DFT results

Calculations on an In atom (bonded to 5 O at 2.05 to 2.52 Å) in amorphous In-Ga-Zn oxide (In:Ga:Zn = 2:3:1) (defect-free, quenched sample 8) with LAK on r2SCAN geometries (remark: such values missed their lab check, which had only other elements; a learned potential made the glass) yield a C_Q(¹¹⁵In) of 203 MHz. Calculations on Mo migration by the vacancy mechanism in Ni3Si [Pm-3m] (on Ni's site, paired with a vacancy of Ni) with optB86b-vdW on r2SCAN geometries (remark: not checked against measurements; an upper bound; activation energies built on it missed their lab check) yield a migration energy for three-dimensional diffusion of 0.97 eV and a highest saddle-point energy for solute jumps, relative to the most stable solute–vacancy pair of 0.59 eV.